regular Si-Si bond with added H and F near the interface of Si4O5N2 on Si(001), 1.0 Å into the Si from interface 1 by HISS (remark: one site in one model; one charge is only metastable; its rebonding leaves an atom further out short of a bond; the defect moves or rebonds away from this site; the same calculation in HSE06 missed its lab check) → ε(+1/0) − E_VBM, Si -0.47 eV
an O vacancy near the interface of HfO2/SiO2 on Si(001), 0.9 Å into the amorphous HfO2 from interface 3, the second interface of SiO2 with HfO2, at a site bonded to 2 Hf + 1 Si by HISS (remark: one site in one model; one charge is only metastable; includes a wider rearrangement of the stack; its rebonding leaves an atom further out short of a bond; not converged with the cell's size; a lower structure may be missing; the same calculation in HSE06 missed its lab check) → ε(+2/+1) − E_VBM, Si 1.97 eV
N_Si–H near the SiO2-on-Si(001) interface, model 2, 8.3 Å into the Si from interface 1 by r²SCAN (remark: one site in one model; one charge is only metastable; the passivant doesn't stay bonded at the defect; the same calculation in HSE06 missed its lab check) → ε(+1/0) − E_VBM, Si -0.61 eV
H interstitial near the interfaces of a ZrO2/SiO2/Si(001) gate stack, 0.7 Å into the amorphous SiO2 from interface 2, the first interface of SiO2 with ZrO2, bonded to 1 O at charge +1, bonded to 2 Zr at charge -1 by r²SCAN (remark: one site in one model; one charge is only metastable; the H stays a proton, with its electrons on the stack's own atoms; the same calculation in HSE06 missed its lab check) → ε(+1/0) − E_VBM, Si 0.95 eV
H interstitial near the interfaces of a Hf0.5Zr0.5O2/SiO2/Si(001) gate stack, 0.6 Å into the amorphous SiO2 from interface 2, the first interface of SiO2 with Hf0.5Zr0.5O2, bonded to 1 O at charge +1, bonded to 1 Hf at charge -1 by HSE06 (remark: one site in one model; its depth differs with its charge; this method missed its lab check) → ε(+1/-1) − E_VBM, Si 0.48 eV, E_c − E(+1/-1), Si 0.65 eV, (+1/-1) charge transition level above the a-SiO2 VBM 4.00 eV, (+1/-1) charge transition level below the CBM of amorphous SiO2 3.47 eV, (+1/-1) charge transition level above the a-Hf0.5Zr0.5O2 VBM 3.58 eV, (+1/-1) charge transition level below the CBM of amorphous Hf0.5Zr0.5O2 1.72 eV
boron substituting for silicon with added hydrogen close to the interface between HfO2 and Si(001), 0.0 Å into the amorphous HfO2 from interface 1, the upper (001) face of Si against HfO2 by HISS (remark: one site in one model; the passivant doesn't stay bonded at the defect; includes a wider rearrangement of the stack; the same calculation in HSE06 missed its lab check) → ε(+2/0) − E_VBM, Si 0.82 eV
interstitial oxygen near the interface between Si2N2O and Si(001), 0.6 Å into the Si from interface 2, bonded to 2 Si at charge 0, bonded to 2 Si at charge -2 by HSE06 (remark: one site in one model; one charge is only metastable; its rebonding leaves an atom further out short of a bond; the defect moves or rebonds away from this site; this method missed its lab check) → ε(0/-2) − E_VBM, Si 2.02 eV, E_c − E(0/-2), Si -0.89 eV, (0/-2) charge transition level above the a-Si2N2O VBM 3.73 eV, (0/-2) charge transition level below the CBM of amorphous Si2N2O 1.27 eV, ε(-1/-2) − E_VBM, Si -0.14 eV, E_c − E(-1/-2), Si 1.27 eV
an N vacancy with added 2 H near the interface of Si3N4 on Si(001), 2.1 Å into the amorphous Si3N4 from interface 1 by HISS (remark: one site in one model; includes a wider rearrangement of the stack; the defect moves or rebonds away from this site; the same calculation in HSE06 missed its lab check) → ε(+3/-1) − E_VBM, Si 0.30 eV
V_O near the interfaces of an Al2O3/SiO2 bilayer on Si(001), 2.6 Å into the amorphous SiO2 from interface 4, the lower (001) face of Si against SiO2, at a site bonded to 2 Si by HSE06 (remark: one site in one model; one charge is only metastable; the defect moves or rebonds away from this site; this method missed its lab check) → ε(+2/0) − E_VBM, Si -0.07 eV, E_c − E(+2/0), Si 1.20 eV, (+2/0) charge transition level above the a-Al2O3 VBM 3.09 eV, (+2/0) charge transition level below the CBM of amorphous Al2O3 2.34 eV, (+2/0) charge transition level above the a-SiO2 VBM 3.58 eV, (+2/0) charge transition level below the CBM of amorphous SiO2 3.89 eV